HSE06+D3(BJ) run on hexagonal Sr2AgAuBi2 (11-20) surface (P-6m2), 9.8 Å thick finished: conduction band minimum below the vacuum level = 3.40 eV
PBE+D3(BJ) run on zinc-blende CdS (F-43m), (110) surface, 10.5 Å film finished: conduction band minimum below the vacuum level = 4.44 eV [expt.: CdS (P63mc): electron affinity 4.5 eV (approximate value)]
HSE06@PBE run on trigonal ZrPCl (P3m1), isolated sheet, thickness 1 layer (remark: doubtful) finished: conduction band minimum below the vacuum level = 3.31 eV
PBE+D3(BJ) run on tetragonal LaTeF (100) surface (P4/nmm), 10.6 Å thick finished: conduction band minimum below the vacuum level = 2.97 eV
DFT (PBEsol) run on AlN (F-43m), (110) surface, 4.7 Å film finished: conduction band minimum below the vacuum level = 3.54 eV [expt.: AlN (wurtzite, P63mc): electron affinity 1.9 eV (298 K)]
DFT (PBE) run on orthorhombic Ge2N2O (010) surface (Cmc2_1), 8.7 Å thick finished: conduction band minimum below the vacuum level = 4.67 eV
PBE+D3(BJ) run on ordered AlTe0.5Se0.5, V_Te× defect in a sheet, supercell of 36 atoms (remark: doubtful) finished: conduction band minimum below the vacuum level = 4.25 eV
DFT (PBEsol) run on low cristobalite (SiO2), (100) facet, 7.6 Å thick finished: conduction band minimum below the vacuum level = 2.42 eV [expt.: SiO2 (amorphous): electron affinity 0.9 eV (300 K, approximate)]
RPBE run on β-Sn3N4 (P63/m), (0001) surface, 5.2 Å film finished: conduction band minimum below the vacuum level = 5.20 eV
DFT-LDA run on monoclinic In2AlP2As (010) surface (Cm), 10.3 Å thick finished: conduction band minimum below the vacuum level = 4.39 eV
PBE+D3(BJ) run on orthorhombic BaCO3 (001) surface (Pnma), 8.9 Å thick finished: conduction band minimum below the vacuum level = 0.55 eV
r2SCAN meta-GGA run on TaVO5 (Pmn21), (100) surface, 5.6 Å film finished: conduction band minimum below the vacuum level = 4.75 eV
revPBE+D3(BJ) run on PbGeS3, V_Pb× defect in a sheet, supercell of 20 atoms (remark: doubtful) finished: conduction band minimum below the vacuum level = 5.25 eV
rSCAN run on ZnSnI4Br2, sheet finished: conduction band minimum below the vacuum level = 5.17 eV
HSE06@PBE run on rhombohedral ordered GaTe0.5Se0.5 (R3m), isolated sheet, 2 monolayers (remark: doubtful) finished: conduction band minimum below the vacuum level = 4.27 eV
DFT (PBEsol) run on rhombohedral LiAgF2 (10-10) surface (R-3m), 5.1 Å thick finished: conduction band minimum below the vacuum level = 4.48 eV